Computed values

Si<sub>36</sub>N<sub>22</sub>C<sub>28</sub>H<sub>54</sub> model of a-SiCN:H at 39 at% H, one Kr atom, solute at rest in its lowest-energy site in one amorphous cell, centred 2.97 Å from the nearest atom of the solute-free host, minimum solute–host separation r(Kr–H) = 2.97 Å
functional: r2SCAN+rVV10
remark: the glass is a bond-switching model
Bader charge of Kr: 0.00 e
largest displacement of an atom of the glass: 0.04 Å
strain energy of the glass: 0.00 eV

baddeleyite (ZrO<sub>2</sub>), Ru<sub>Zr</sub>, net spin moment: 1 μB for charge -3, 0 μB for charge -4, metastable defect configuration for charge -3
functional: HSE06 hybrid DFT
remark: one charge is never the lowest (negative U); a lower electronic state was found; the carrier changes its orbital on the way; one vibration describes it poorly; the host also self-traps holes; such barriers missed their lab check, and real ones can be far lower
Marcus capture barrier (hole capture at charge -4): 1.40 eV

HfO2, recoiling O atom, monoclinic baddeleyite structure, axes a < b < c, β = 99°, bonded to 4 Hf, 192-atom cell at 0 K, kicked about 3° off [010], 48° from pointing at a bonded neighbour, on a line that passes 0.4 Å from the O atom 2.7 Å ahead, one trajectory after a recoil of 24.8 eV
functional: r2SCAN molecular dynamics
remark: may be off, as a trajectory didn't conserve energy well
kinetic energy of the struck atom (at 27.67 fs): 0.34 eV
kinetic energy of the struck atom (at 41.95 fs): 3.25 eV
kinetic energy of the struck atom (at 61.78 fs): 0.39 eV
kinetic energy of the struck atom (at 95.37 fs): 1.00 eV
kinetic energy of the struck atom (at 140.69 fs): 0.19 eV
kinetic energy of the struck atom (at 208.19 fs): 0.05 eV

GaN with SiO<sub>2</sub> films on its polar faces, N atom (bonded to 1 Si at 1.80 Å and 3 Ga at 1.94 to 1.97 Å; 0.7 Å into the GaN from the interface at the N face (000-1) of GaN) in a stack
functional: HSE06 hybrid DFT
remark: one small model of the interface
intrinsic-atomic-orbital (IAO) charge of N (ground state): -0.92 e